Calculated properties

(110) orthorhombic AgHS surface in Ama2, 8.6 Å slab by HSE06 => surface energy 0.11 J/m2
BeZn3S2Se2 in R3m, (11-20) surface, 5.7 Å film by r²SCAN+D3(BJ)-ATM => surface energy 0.63 J/m2
(001) orthorhombic BiInO₃ surface in Pnma, 11.2 Å slab by r²SCAN+rVV10 => surface energy 1.07 J/m2
ScIn2N3 in P-3m1, (10-10) surface, 8.5 Å film by r2SCAN => surface energy 2.74 J/m2
(110) monoclinic Pb₂HgO₂Cl₂ surface in C2/m, 3.7 Å slab by SCAN+rVV10 (remark: doubtful: it includes the strain energy of another functional's geometry) => surface energy 0.35 J/m2
güggenite (MgCu₂O₃), (010) face, 14.0 Å slab by r2SCAN (remark: doubtful: it includes the strain energy of another functional's geometry) => surface energy 1.48 J/m2
(100) tetragonal Na₂CdGeO₄ surface in I4̄, 12.8 Å slab by HSE06 (remark: doubtful: it includes the strain energy of another functional's geometry) => surface energy 0.96 J/m2
CaIrB in C2/m, (100) surface, 10.4 Å film by r²SCAN+SOC (remark: doubtful: it includes the strain energy of another functional's geometry) => surface energy 1.91 J/m2
(100) tetragonal Pb₃SnSe₄ surface in I4/mmm, 15.2 Å slab by BEEF-vdW (remark: doubtful: it includes the strain energy of another functional's geometry) => surface energy 0.21 J/m2
(100) tetragonal MoIr₈ surface in I4/mmm, 4.1 Å slab by PET-MAD-S 1.6 (machine-learned potential) => surface energy 3.00 J/m2
(100) tetragonal K₂CdSiTe₄ surface in I4̄2m, 4.2 Å slab by HSE06 => surface energy 0.17 J/m2
(100) monoclinic BaZnP surface in C2/m, 11.4 Å slab by BEEF-vdW (remark: doubtful: it includes the strain energy of another functional's geometry) => surface energy 0.69 J/m2
(100) monoclinic MgPb₄Se₅ surface in C2/m, 12.2 Å slab by HISS+SOC (remark: doubtful: it includes the strain energy of another functional's geometry) => surface energy 0.27 J/m2
(101̄0) hexagonal NaGeP surface in P6₃mc, 12.5 Å slab by LDA (remark: doubtful: it includes the strain energy of another functional's geometry) => surface energy 0.98 J/m2
(110) orthorhombic Ti₃GeC surface in Cmcm, 9.1 Å slab by HSE06 (remark: doubtful: it includes the strain energy of another functional's geometry) => surface energy 2.67 J/m2
(110) tetragonal Pd₄Cu surface in I4/mmm, 5.8 Å slab by MEAM (force field) => surface energy 1.69 J/m2